DFT results

## rhombohedral ordered MgSe₀.₅Te₀.₅(11-20) (space group R3m), d_slab = 6.6 Å
HSE06 hybrid DFT results
electron affinity: 3.01 eV

## tetragonal Sc₂ZrIn(100) (space group I-4m2), d_slab = 8.7 Å
r2SCAN meta-GGA results
density of states within about 0.2 eV of the Fermi level: 1.327 states/eV per atom

## orthorhombic In₃Ga₅P₂Sb₆ (space group Pmm2), neutral P monovacancy (V_{P}) (next to 4 Ga), 32-atom host supercell
r2SCAN meta-GGA results
calculated gap between filled and empty levels: 0.000 eV

## orthorhombic Fr₃KBr₄ (space group Cmmm)
r2SCAN meta-GGA results
shear modulus (Hill average): 5.45 GPa
Young's modulus (Hill average): 14.25 GPa
Poisson's ratio (Hill average): 0.308
longitudinal speed of sound in a polycrystal: 2.101 km/s
transverse speed of sound in a polycrystal: 1.107 km/s
elastic Debye temperature: 101.4 K

## hexagonal Y₃CuSiSe₇ (space group P6₃), neutral Y monovacancy (V_{Y}), 24-atom host supercell
r²SCAN+D3(BJ) results
remark: doubtful: the moment doesn't fit the electron count, so bands are partly filled on this k-mesh
net spin moment of the cell: 0.874 μB
largest spin moment on one atom: 0.254 μB

## tetragonal Li₂AgPSe₄ (space group I-42m)
PBEsol+D3(BJ) results
hole mass (harmonic mean over directions): 0.889 m_e
highest zone-centre vibration of the computed cell: 431.4 cm⁻¹
median energy of the optical transitions: 4.389 eV

## monoclinic InGa₄NAs₄(010) (space group Cm), d_slab = 7.8 Å
vdW-DF3-opt1 results
electron affinity: 4.21 eV

## orthorhombic MgVO₃ (space group Cmcm), Ni-for-Mg substitution (Ni_{Mg}), 1 in every 6 substituted
r2SCAN meta-GGA results
substitution energy: 4.15 eV

## TaWReS₆, Cl-for-S substitution (Cl_{S}) (next to 1 Re and 2 W) in a sheet, 1 in every 30 substituted
HISS results
remark: doubtful
ionization potential: 5.96 eV

## monoclinic Bi₂Sb₄S₃Te₆ (space group Cm), two-dimensional structure, 2-layer-thick film
HSE06+D3 results
mean distance to the nearest neighbour: 2.856 Å
height between the outermost atoms: 17.67 Å
mean spacing of the layers: 10.21 Å

## trigonal ordered CdS₀.₅Se₀.₅(11-20) (space group P3m1), d_slab = 4.2 Å
HSE06@PBE results
calculated smallest direct gap: 3.113 eV

## Ag2In2Sn (space group P4/mbm), (100) surface, 12.3 Å film
r2SCAN meta-GGA results
work function: 4.17 eV

## tetragonal ScGa₃Al₂N₆ (space group P-4m2), neutral Ga monovacancy (V_{Ga}) (site 1 of 2), 48-atom host supercell
GGA-PBEsol results
remark: doubtful: the cell, or its vacuum, may be too small for this result
calculated widest gap near the Fermi level: 0.605 eV
calculated gap between filled and empty levels: 0.128 eV

## orthorhombic Ag₂SiSe₃(100) (space group Cmc2₁), d_slab = 12.0 Å
r2SCAN meta-GGA results
ionization potential: 5.67 eV

## orthorhombic NbMo₂Si₆ (space group C222)
r2SCAN meta-GGA results
lattice constant a: 4.683 Å
lattice constant b: 8.051 Å
lattice constant c: 6.538 Å

## monoclinic Sr₂ZnGa₂ (space group C2/m)
r2SCAN meta-GGA results
formation energy: -0.43 eV/atom

## tetragonal Au₄Ag₄Sn(110) (space group I4/mmm), d_slab = 18.9 Å
r2SCAN meta-GGA results
work function: 4.48 eV

## triclinic Sn₂Ge₂STe₃ (space group P-1)
N12 results
volume: 27.1 Å³/atom

## BeGeN2 (space group Pna21), (010) surface, 5.9 Å film
r2SCAN meta-GGA results
surface energy: 2.09 J/m2

## orthorhombic YPdGe₂(001) (space group Cmcm), d_slab = 6.4 Å
GGA-PBEsol results
density of states within about 0.2 eV of the Fermi level: 0.699 states/eV per atom

## triclinic BaRh₂F₁₂ (space group P-1)
HSE06+D3(BJ) results
largest spin moment on one atom: 1.135 μB

## alpha-YSF (space group P4/nmm), (100) surface, 9.3 Å film
r2SCAN meta-GGA results
surface energy: 0.90 J/m2

## W2Mo (space group Cmmm), neutral W vacancy (next to 4 Mo and 4 W), 24-atom cell
r2SCAN meta-GGA results
mean outward shift of the defect site's first shell of neighbours: -0.023 Å
largest shift of a host atom: 0.025 Å

## orthorhombic NbRh (space group Pmma), Fe-for-Rh substitution (Fe_{Rh}) (site 1 of 2), 1 in every 12 substituted
r²SCAN+rVV10 results
substitution energy: 1.77 eV